| Compound | Space group | Case | Method | Remark | Result |
|---|---|---|---|---|---|
| a-InGaZnO (In:Ga:Zn = 5:1:6) | - | In atom (bonded to 5 O; 2.70 Å from the defect) at interstitial H (charge -1; as a hydroxyl; nearest metals Zn at 2.4 Å, Zn at 2.4 Å, In at 2.6 Å, In at 2.7 Å and Ga at 3.1 Å) | r²SCAN | not checked against measurements; a learned potential made the glass; it may ionize in a larger cell; metals trap two of the electrons, and in HSE06 such forms are almost never as stable as charge +1; without the cell's charged background, about 0.2 eV higher per unit of positive charge; with the core hole its sign may differ | In 1s binding energy shift in the initial-state approximation, relative to the In mean in the pristine film -0.21 eV; In 1s binding energy shift in the initial-state approximation, relative to the same atom without the defect 0.11 eV |
| hydroxylated α-Al2O3(0001) surface with 15.3 bridging OH groups per nm² | - | band of the Si-O stretch of O bonded to two Al and Si (one mode per cell) at the reacting site after the step O-H* + SiMe2(NMe2)2 → O-SiMe2(NMe2)* + HNMe2, 1.4 nm² surface cell | r2SCAN+rVV10 | such values missed their lab check in r2SCAN+rVV10; the product may have lower forms | band position (harmonic approximation) 919 1/cm; harmonic wavenumber with deuterium substituted for hydrogen 906 1/cm |
| Al(C2H5)(dmap) adsorbed on Al/Cu-terminated η2-CuAl(001) (axes b < c < a) | - | dmap: 1-dimethylamino-2-propoxide | optB88-vdW//rev-vdW-DF2 | the same calculation in rev-vdW-DF2 missed its lab check | formation energy (reference states: Al(s), CH4(g), H2O(g), NH3(g), H2(g)) 2.37 eV |
| near-interface V_O, amorphous Al2O3 on 1L MoS2 | - | layer: amorphous Al2O3, distance from interface 2: 5.3 Å, bonded atoms: 3 Al | TASK | one site in one model; shallow levels aren't counted; a nearby site is lower; a lower state of another sort isn't counted; a lower structure may be missing | q (stable for all EF in the 1L-MoS2 gap) 2 e |
| initially bare Au(100), after adsorbing 3.0 F per nm² | - | 1.34 nm² cell | r2SCAN+rVV10 | from a provisional projection | ICOHP(F-Au), mean for added F bonded to 2 Au -1.31 eV; ICOBI_avg (F–Au) for added F with 2 F–Au bonds 0.17 |
| bare wurtzite ZnO(10-10) | - | ordered monolayer of the carboxylic acid C3H6O2 (R-COOH → RCOO* + H*, R = ethyl, H* on a surface anion), 2.98 molecules per nm², 1 per cell | rev-vdW-DF2 | this kind of calculation missed its lab check | coating thickness t (highest atom of the surface before coating to highest atom of the monolayer, H ignored) 3.6 angstrom |
| interstitial hydrogen near the interfaces of SiO2 on the polar basal faces of 4H-SiC | - | 3.1 Å into the amorphous SiO2 from interface 2, the C face, (000-1), of 4H-SiC against SiO2, bonded to 1 O at charge +1, bonded to 1 O at charge -1 | r²SCAN | one site in one model; its rebonding leaves an atom further out short of a bond; the H stays a proton, with its electrons on the stack's own atoms; the same calculation in HSE06 missed its lab check | thermodynamic transition level ε(0/-1) relative to the 4H-SiC valence band maximum 1.57 eV |
| 1T-hafnium(IV) sulfide | - | B_S center | HSE | - | B–S nearest-neighbour bond length for charge +5 1.82 angstrom; B displacement from the ideal lattice site, charge state +5 2.90 angstrom; B–S nearest-neighbour bond length for charge +3 1.93 angstrom; B displacement from the ideal lattice site, charge state +3 2.30 angstrom; B–S nearest-neighbour bond length for charge +1 1.92 angstrom; B displacement from the ideal lattice site, charge state +1 1.96 angstrom |
| bare NiSi (010) substrate (Pnma axes, b < a, c) | - | P atom (bonded to 3 Cl, and to 2 Si of the surface) of intact adsorbed PCl3, adsorption density 0.89 nm⁻² | r2SCAN+rVV10 | the thin slab distorts; the surface is metastable, as it has a lower form; at best metastable, as a reacted form is lower | length of the shortest phosphorus–chlorine bond 2.08 angstrom; maximum bond distance r_max(P–Cl) 2.39 angstrom; shortest P–Si bond length to the surface 2.39 angstrom; d_max(P–Si_surf) 2.56 angstrom; vertical offset Δz from the highest non-H atom of the pre-adsorption surface 1.8 angstrom |
| amorphous Ga-Zn-O with Ga:Zn = 2:1 | - | O atom (of a hydroxyl; neighbours Ga at 1.94 Å (which has 4 O), Zn at 2.11 Å (4 O), Zn at 2.14 Å (4 O); H at 0.974 Å; 0.97 Å from the defect) at interstitial H (charge +1; as a hydroxyl; nearest metals Ga at 2.4 Å, Zn at 2.5 Å, Zn at 2.6 Å, Ga at 2.8 Å and Ga at 3.1 Å) | r2SCAN ΔSCF | a learned potential made the glass; without the cell's charged background, about 0.2 eV higher per unit of positive charge | O 1s core-level shift (CLS) from the mean O binding energy in the pristine film 2.39 eV |
| niobium disilicide | P6_222 | Ag impurity, chemical potentials bounded by the elemental phases or spontaneous vacancy formation, competing compounds not considered | optB86b-vdW on r2SCAN geometries | not checked against measurements | Nb-rich equilibrium activation enthalpy of interstitial diffusion, with its most stable site as the zero of energy 4.21 eV; Si-rich equilibrium activation enthalpy of interstitial diffusion, with its most stable site as the zero of energy 3.41 eV |
| amorphous In-Zn-O with In:Zn = 1:2 | - | O atom (bonded to 2 In and 1 Zn; to 3 In and 1 Zn without the defect; 2.91 Å from the defect) at interstitial H (charge +1; as a hydroxyl; nearest metals Zn at 2.5 Å, Zn at 2.5 Å, Zn at 2.7 Å, Zn at 2.7 Å and In at 2.8 Å) | r²SCAN | such values missed their lab check; a learned potential made the glass | C_Q(¹⁷O) -2.06 MHz; EFG asymmetry parameter η 0.57 |
| bare Ru(0001) | - | band of the rock of CH2 bonded to three Ru (mixed with the wag of CH2 bonded to three Ru; one mode per cell) at the reacting site after the step Me* → CH2* + H* (earlier: Me is adsorbed alone), 1.0 nm² cell | GGA-PBEsol | such values missed their lab check in r2SCAN+rVV10; the product may have lower forms | band position (harmonic approximation) 677 1/cm |
| the Σ13 (431)[-111] symmetric tilt grain boundary in bcc Mo | - | pulled along its normal at 0 K with the lateral lattice held, 40-site bicrystal 2.7 Å across at its narrowest with boundaries 13 Å apart, 450 eV cutoff, strain counted from the clean bicrystal's length | r²SCAN | - | Mo–Mo distance across the most strained bond at 0% strain 2.49 angstrom; largest interstitial hole radius at 0% strain, measured to the nearest atom centre 2.0 angstrom |
| bixbyite diindium trioxide | Ia-3 | (Mg_In + Zn_In) complex, defect charge -1, S = 1/2, In positions (6 × O, d_avg = 2.18 Å) and (6 × O, d_avg = 2.19 Å), ~C1 point symmetry | HSE | this charge is never the stable one | spin population summed over all In atoms -0.02 electrons; spin population summed over all Mg atoms -0.01 electrons; spin population summed over all O atoms 1.02 electrons; spin population summed over all Zn atoms 0.00 electrons |
| amorphous In-Zn-O with In:Zn = 5:1 | - | O atom (bonded to 4 In; 3.99 Å from the defect) at interstitial H (charge -1; as H on metal; nearest metals In at 1.9 Å, In at 2.0 Å, In at 2.8 Å, Zn at 3.0 Å and In at 3.2 Å) | r²SCAN | not checked against measurements; a learned potential made the glass; usually not the lowest form at this charge; includes a lasting rearrangement of the glass; without the cell's charged background, about 0.2 eV higher per unit of positive charge; with the core hole its sign may differ | O 1s binding energy shift in the initial-state approximation, relative to the O mean in the pristine film -0.39 eV; O 1s binding energy shift in the initial-state approximation, relative to the same atom without the defect -0.23 eV |